First-principles data

Q: What does r2SCAN give for monoclinic SrSnS₂ (010) (P2₁/m) (8.3 Å thick film)?
A: The electron affinity is 3.05 eV.

Q: What does PBEsol give for the (010) surface of Sc2Se3 (P21/m) (3.8 Å film)?
A: The electron affinity is 4.20 eV.

Q: What does BEEF-vdW give for cubic Rb₂PdF₆ (111) (Fm-3m) (4.9 Å thick film)?
A: The electron affinity is 4.58 eV.

Task: estimate the r2SCAN result for tetragonal RbMgAgTe₂ (100) (I-4m2) (9.0 Å thick film).
Answer: electron affinity 2.50 eV